According to r2SCAN meta-GGA, Zn4Ni2Sc in I4/mmm has a ρλ product along the least favorable axis of 16.5 ×10⁻¹⁶ Ω m².

According to r2SCAN meta-GGA, Cu3NiY in Cmcm has a ρλ product along the least favorable axis of 15.9 ×10⁻¹⁶ Ω m².

At the r2SCAN meta-GGA level, Al6PtY2Ge4 in R-3m shows a ρλ product along the least favorable axis of 112 ×10⁻¹⁶ Ω m².

According to r2SCAN meta-GGA, Sn4CuY2 in Amm2 has a ρλ product along the least favorable axis of 52.0 ×10⁻¹⁶ Ω m².

At the r2SCAN meta-GGA level, AuNb2Ta6 in C2/m shows a ρλ product along the least favorable axis of 16.4 ×10⁻¹⁶ Ω m².

According to r2SCAN+rVV10, Y8P3Te3Se in R-3m has a ρλ product along the least favorable axis of 72.7 ×10⁻¹⁶ Ω m².

According to r2SCAN meta-GGA, ReWTi in Cmcm has a ρλ product along the least favorable axis of 19.4 ×10⁻¹⁶ Ω m².

According to r2SCAN+rVV10, CrGeOS in Amm2 has a ρλ product along the least favorable axis of 55.8 ×10⁻¹⁶ Ω m².